First-principles data

At the r²SCAN-D4//ωB97X-D3(BJ) level, the gas-phase proton-transfer reaction Sc(CH3O)2Br + CH3OH → Sc(CH3O)3 + HBr (remark: the same calculation in ωB97M-V missed its lab check on transition metals' reaction enthalpies) shows a 298 K reaction enthalpy of 48.9 kJ/mol.

At the ωB97M-V//ωB97X-D3(BJ) level, an intermediate complex in the ligand exchange Ni(C2H5)Cl + Zn(C2H5)2 → Ni(C2H5)2 + Zn(C2H5)Cl in the gas phase (singlet state, after bond formation but before bond cleavage) (remark: not checked against measurements) shows an enthalpy at 298 K with respect to the infinitely separated reactants of -128.7 kJ/mol.

At the G₀W₀@r²SCAN + r²SCAN relaxation energies level, the point defect Mn(Bi) in Aurivillius-phase strontium bismuth tantalum oxide in Cmc2_1, orthorhombic (remark: less sure for a partly filled d or f shell; the host's gap is unsure; a doubtful quasiparticle; not converged with the cell's size; not checked against measurements) shows a trap level Et − Ev (+4/+3) of 0.79 eV.

According to rev-vdW-DF2//r²SCAN+rVV10, the reaction H(g) → H(surface) on originally adsorbate-free β-Si3N4(10-10) following uptake of 1.5 H atoms nm⁻² (cell area 1.32 nm²) (remark: not checked against measurements) has a ΔEr averaged over coverage from 0 to this value of -3.95 eV.

At the r2SCAN level, a Ga atom (bonded to 5 O at 1.87 to 2.00 Å) in amorphous Ga-Zn oxide (Ga:Zn = 2:1) (defect-free, quenched sample 5) (remark: such values missed their lab check; a learned potential made the glass) shows a NQCC C_Q for Ga-71 of 17.6 MHz and an asymmetry ηQ of the quadrupole coupling tensor of 0.37.

At the DD-r²SCAN level, the Si(Al)–Va(Al) complex in AlN (aluminium nitride) (N↑ − N↓ equivalent to 1 μB at q = -1 and 0 μB at q = -2, higher-lying local minimum at q = -1) (remark: such values missed their lab check) shows a 0 K emission peak width (FWHM) for capture of a CBM electron by the -1 charge state of 0.59 eV and a 0 K emission peak width (FWHM) for capture of a VBM hole by the -2 charge state of 0.52 eV.

According to optB86b-vdW on r²SCAN geometries, vacancy-mediated tin diffusion in cubic NbC (columbium carbide) in Fm-3m, cubic (substituting for Nb, as a complex with a vacant Nb site) (remark: not checked against measurements; an upper bound; activation energies built on it missed their lab check) has a migration barrier in all three dimensions of 4.85 eV and a highest transition-state energy among the impurity hops, referenced to the ground-state impurity–vacancy complex of 1.77 eV.

According to r2SCAN, the Al(Zn)–H(i) complex in zinc-blende ZnS in F-43m, cubic (minimum-energy configuration at every charge state) (remark: the pair may not be bound; not checked against measurements) has a relaxation volume ΔV_rel of the +2 charge state, Fermi energy at the valence band edge of 19.0 Å³, a V_rel (q = +2, EF = CBM) of 37.8 Å³, a biaxial strain coefficient of the defect formation energy ((001) plane, tensile positive), lowest value over all orientations, charge state +2, Fermi energy at the valence-band edge of -86 meV/%, a largest (most positive) strain derivative of the formation energy among defect orientations, (001) biaxial tension, charge state +2, Fermi level at the valence band maximum of -70 meV/%, a strain derivative of the defect formation energy for uniaxial stress along [110] (tensile strain positive), charge state +2, EF at the VBM, minimum over defect orientations of -58 meV/% and an upper limit over orientations of the formation energy vs. tensile strain slope, uniaxial stress along [110], charge +2, Fermi energy at the valence band edge of -30 meV/%.

According to r2SCAN, an O atom (bonded to 2 In and 2 Zn at 2.01 to 2.17 Å) in indium zinc oxide (amorphous, 1 In per 2 Zn) (melt-quench model no. 6, without defects) (remark: such values missed their lab check; a learned potential made the glass) has a NQCC C_Q for ¹⁷O of -1.22 MHz and an asymmetry ηQ of the quadrupole coupling tensor of 0.49.

According to ωB97X-D3(BJ), the gas-phase proton-transfer reaction Mo(NH2)Cl3 + NH3 → Mo(NH2)2Cl2 + HCl has a Mo-N distance (new bond, first product) of 1.91 Å, a Mayer bond order of the new Mo-N bond in the first product of 1.16, a q_Mo (Hirshfeld, product 1) of 0.69 e, a length of the newly formed H–Cl bond in the second product of 1.28 Å and a Mayer bond index for the H-Cl bond formed in the second product of 0.99.

At the binary-encounter-Bethe (BEB) theory on G0W0 levels//ωB97X-D3(BJ) level, gaseous FeH(CO)3 (name: tricarbonylhydridoiron) (remark: not checked against measurements) shows a Maxwellian EII rate coefficient at kT_e = 2 eV of 4.1e-16 m³/s, a Maxwellian EII rate coefficient at kT_e = 3 eV of 2.7e-15 m³/s, a Maxwellian EII rate coefficient at kT_e = 5 eV of 1.6e-14 m³/s and a Maxwellian EII rate coefficient at kT_e = 10 eV of 8.2e-14 m³/s.

At the HSE06 on r²SCAN geometries level, an In atom (bonded to 6 O; 3.71 Å from the defect) at an O vacancy with one H 3.5 Å away (charge -1; as H on metal; the missing O was bonded to 3 In and 1 Zn; the metals nearest to the vacant site are In at 1.9 Å, In at 2.2 Å, In at 2.2 Å, In at 2.4 Å and Zn at 2.9 Å) in amorphous oxide with a metal composition of In:Ga:Zn = 4:2:3 (remark: such values missed their lab check, which had only other elements; a learned potential made the glass; it may ionize in a larger cell; metals trap two of the electrons, and in HSE06 such forms are almost never as stable as charge +1) shows a C_Q (e²qQ/h) of ¹¹⁵In of 66 MHz.